Simulation summary

Calculations on a P atom occupying a C lattice site in TaWCN (Pmm2) (1-in-8 replacement) with r²SCAN (remark: doubtful: the average over energy may be far from the value at the Fermi level itself, and can even change the other way) yield an electronic density of states near the Fermi level (within about 0.4 eV) of 0.088 states/eV per atom.

With SCAN, we obtain for Lu substituting for Na (next to 4 Hg and 4 Na) in Na3Hg (I4/mmm) (1 in 24) an electronic density of states near the Fermi level (within about 0.4 eV) of 0.473 states/eV per atom.

With PBEsol, we obtain for CaAg (Cmcm) an electronic density of states near the Fermi level (within about 0.4 eV) of 0.542 states/eV per atom.

Calculations on LiMg₆MnO₈ (P4/mmm) with PBE yield an electronic density of states near the Fermi level (within about 0.4 eV) of 0.037 states/eV per atom, a near-E_F spin polarization of 79.48 % and a maximum local spin moment of 3.917 Bohr magnetons.

With PBE, we obtain for PbGe (F-43m) an electronic density of states near the Fermi level (within about 0.4 eV) of 0.172 states/eV per atom.

Calculations on Cu₂SeBr (R3m) with revPBE+SOC yield an electronic density of states near the Fermi level (within about 0.4 eV) of 0.549 states/eV per atom.

Calculations on an In atom occupying a Si lattice site in Zr₃Cu₄Si₂ (P31m) (1-in-6 replacement) with LDA yield an electronic density of states near the Fermi level (within about 0.4 eV) of 0.434 states/eV per atom.

With r²SCAN, we obtain for alpha-Sr2VO4 (I4/mmm) an electronic density of states near the Fermi level (within about 0.4 eV) of 0.266 states/eV per atom, a near-E_F spin polarization of 94.86 % and a maximum local spin moment of 0.795 Bohr magnetons.

Calculations on Ag₃In₃Sn₂ (P3m1) with LDA yield an electronic density of states near the Fermi level (within about 0.4 eV) of 0.397 states/eV per atom.

Calculations on a neutral Se monovacancy (site 3 of 6) in HfTaSe₃Te (Pm) (24 atoms per supercell) with r2SCAN+D3(BJ) yield an electronic density of states near the Fermi level (within about 0.4 eV) of 0.357 states/eV per atom.

With PBE, we obtain for a Fe substitutional in body-centered cubic Mo (with 12.5% iron) an electronic density of states near the Fermi level (within about 0.4 eV) of 0.772 states/eV per atom, a near-E_F spin polarization of 8.36 %, a total spin magnetic moment of the cell of 2.042 Bohr magnetons and a maximum local spin moment of 2.152 Bohr magnetons.

With r2SCAN+SOC, we obtain for a neutral W-on-Tl antisite in Tl₂WCl₆ (Fm-3m) (36 atoms per supercell) an electronic density of states near the Fermi level (within about 0.4 eV) of 0.687 states/eV per atom.

With LDA, we obtain for LaY3Se4 (Pm-3m) an electronic density of states near the Fermi level (within about 0.4 eV) of 0.491 states/eV per atom, a maximum phonon frequency at Γ (simulation cell) of 233.4 1/cm and an enthalpy of mixing ΔH_mix from the Fm-3m end members LaSe and YSe of 33.49 meV per atom.

With PBE, we obtain for a Mn atom occupying a Fe lattice site (site 1 of 2) in Fe₂NiB₃ (Cmcm) (with 12.5% manganese) an electronic density of states near the Fermi level (within about 0.4 eV) of 0.585 states/eV per atom, a near-E_F spin polarization of -27.59 %, a total spin magnetic moment of the cell of 8.842 Bohr magnetons and a maximum local spin moment of 1.385 Bohr magnetons.

With PBEsol, we obtain for HfVO4 (Cmmm) (remark: doubtful) an electronic density of states near the Fermi level (within about 0.4 eV) of 0.444 states/eV per atom and a near-E_F spin polarization of 98.05 %.

Calculations on Pt substituting for Ru in MgRuSn4 (I4/mcm) (1 in 4) with PBEsol (remark: doubtful) yield an electronic density of states near the Fermi level (within about 0.4 eV) of 0.355 states/eV per atom.